Task: estimate the r²SCAN result for an As dopant on a Te site (As_Te) in sphalerite ZnTe (q = -1).
Answer: radial distance R of the 4 nearest Zn atoms from As 2.40 Å and harmonic arsenic–zinc stretch constant for the 4 closest zinc atoms 6.0 eV/Å²

Task: estimate the HSE06 result for As on O's site in ZnInGaO4 in R3m (ordered model, (1 Ga + 3 Zn)-coordinated O site, charge -1) (remark: its small supercell probably lowers the symmetry).
Answer: radial distance R of the 3 nearest Zn atoms from As 2.26 Å, harmonic arsenic–zinc stretch constant for the 3 closest zinc atoms 10.4 eV/Å², minimum arsenic–gallium separation r_min 2.29 Å and As–Ga stretching force constant for the nearest Ga atom 11.3 eV/Å²